- P-phase sodium niobium oxide in Pbcm: PBE+D3 formation energy -2.54 eV/atom [expt.: formation enthalpy = -1315.9 kJ/mol, or -2.7277 eV/atom (298 K)]